DFT results

Formula  Symmetry  System  Method  Remark  Result
SrHgCd2  Cmcm, #63  interstitial sulfur atom (S_{i})  r2SCAN meta-GGA  -  binding energy of a single interstitial S atom 1.76 eV; change in cell volume induced by one extra sulfur atom 29.8 Å³; change in total magnetization of the cell upon insertion of one S atom 0.00 Bohr magnetons
Hf2GeN  P6_3/mmc, #194  interstitial sulfur atom (S_{i})  r2SCAN meta-GGA  with one Ge atom pushed out of its site, with the framework broken  binding energy of a single interstitial S atom -1.11 eV
Ti3Pt7  C2/m, #12  interstitial sulfur atom (S_{i})  r2SCAN meta-GGA  -  binding energy of a single interstitial S atom -2.07 eV; change in cell volume induced by one extra sulfur atom 19.6 Å³; change in total magnetization of the cell upon insertion of one S atom 0.00 Bohr magnetons
RbIr2Sb2  I4/mmm, #139  interstitial sulfur atom (S_{i})  r2SCAN+rVV10  -  binding energy of a single interstitial S atom 0.34 eV; change in cell volume induced by one extra sulfur atom 35.9 Å³; change in total magnetization of the cell upon insertion of one S atom 0.00 Bohr magnetons
AlGe  P-1, #2  interstitial sulfur atom (S_{i})  r2SCAN meta-GGA  -  binding energy of a single interstitial S atom 0.08 eV; change in cell volume induced by one extra sulfur atom 21.5 Å³; change in total magnetization of the cell upon insertion of one S atom 0.00 Bohr magnetons
CaFeO2  P-421m  interstitial S  r2SCAN+U  with one O atom pushed out of its site, with the framework broken  binding energy of a single interstitial S atom -1.19 eV
ZrMoN  P4/nmm, #129  interstitial sulfur atom (S_{i})  r2SCAN meta-GGA  with one N atom pushed out of its site, with the framework broken  binding energy of a single interstitial S atom -1.50 eV
Pd9Si2  Pnma, #62  interstitial sulfur atom (S_{i})  r2SCAN meta-GGA  -  binding energy of a single interstitial S atom 0.20 eV; change in cell volume induced by one extra sulfur atom 15.7 Å³; change in total magnetization of the cell upon insertion of one S atom 0.00 Bohr magnetons
NiIr2  Immm, #71  interstitial sulfur atom (S_{i})  r2SCAN meta-GGA  -  binding energy of a single interstitial S atom -3.32 eV; change in cell volume induced by one extra sulfur atom 15.4 Å³; change in total magnetization of the cell upon insertion of one S atom 0.00 Bohr magnetons
AlZr4N3  P6_3/mmc, #194  interstitial sulfur atom (S_{i})  r2SCAN meta-GGA  -  binding energy of a single interstitial S atom 0.37 eV; change in cell volume induced by one extra sulfur atom 12.7 Å³; change in total magnetization of the cell upon insertion of one S atom 0.00 Bohr magnetons
ordered InAs0.5P0.5  P-4m2, #115  interstitial sulfur atom (S_{i})  r2SCAN+rVV10  -  binding energy of a single interstitial S atom -0.99 eV; change in cell volume induced by one extra sulfur atom 22.1 Å³; change in total magnetization of the cell upon insertion of one S atom 0.00 Bohr magnetons
Mo8Ga41  R-3, #148  interstitial sulfur atom (S_{i})  r2SCAN meta-GGA  with the framework broken  binding energy of a single interstitial S atom 0.74 eV